[LAK on r²SCAN geometries] amorphous InGaZnO₄ with a low mass density of 5.24 g cm⁻³, O atom (bonded to 1 In and 2 Zn at 1.87 to 2.02 Å), undefected host, quenched structure no. 7 (remark: such values missed their lab check; a learned potential made the glass): ¹⁷O quadrupolar coupling constant C_Q = 4.34 MHz